DFT results

| formula | symmetry | case | functional | area-weighted surface energy ⟨γ⟩ from the Wulff construction (MLIP-relaxed slabs, no DFT relaxation) [J m-2] | A$_{hkl}$/A$_{total}$ of the dominant {hkl} form in the Wulff construction (MLIP-only slab relaxation) [%] | Wulff shape flatness (slabs relaxed with an MLIP only) | elongation of the equilibrium crystal habit, based on surface slabs optimised with a machine-learned potential alone | ECS sphericity from surface slabs optimised with an ML potential alone | percentage of {001} faces in the equilibrium morphology by area, from slabs optimized solely with a machine-learning force field [%] |
|---|---|---|---|---|---|---|---|---|---|
| Co$_{5}$Nb$_{4}$Sb$_{5}$ | I$\bar{4}$ | face: (0 0 1) | PET-OMat, on slabs that it relaxed and DFT didn't | 1.56 | 23 | 1 | 1.02 | 0.96 | 3 |